DFT results

Compound  Space group  Functional  Computed direct band gap [eV]
ordered Sn₀.₇₅Ge₀.₂₅O₂  Immm, orthorhombic  DFT (r2SCAN)  1.77